DFT results

With mBEEF, we obtain for tetragonal V5Ru2Fe (space group I4/mmm) (uniaxially strained by +1% along [001]) a DOS near E_F (about ±0.2 eV) of 0.715 states/eV per atom.